Simulation summary

compound & system & method & remark & E(most strongly bound state found) − E(separated reactants) [eV] & reaction energy from the deepest bound state found to the separated products [eV] \\
\hline
amorphous HfO2 with 6.7 F per nm² & ligand transfer F* + Al(C2H5)3 → C2H5* + AlF(C2H5)2, which hands C2H5 to a top Hf atom (originally bonded to 5 F and 1 O), 1.19 nm² cell & r²SCAN+rVV10 & not checked against measurements; one patch of a glass that a learned potential made; the surface is metastable, as it has a lower form & -2.04 & 2.16 \\